DFT results

Formula, Case, Theory, Remark, Result
bixbyite indium sesquioxide, "migration of the arsenic interstitial, triply positive", r²SCAN, -, migration energy (Em) for three-dimensional transport 1.62 eV
Si3N4, "Be migration by the interstitial mechanism, β-phase, charge +2", RPA+ on r2SCAN's orbitals, this method missed its lab check, migration energy Em parallel to [0 0 1] 0.11 eV
HfSiO4, "La migration by the interstitial mechanism, zircon-type, charge +3", HSE06, this method missed its lab check, migration energy Em parallel to [0 0 1] 1.93 eV
zinc blende cadmium telluride, "V_Cd-mediated Zn_Cd diffusion, doubly negative", r²SCAN, -, migration energy (Em) for three-dimensional transport 1.29 eV; maximum saddle-point energy of jumps in which the solute moves 1.29 eV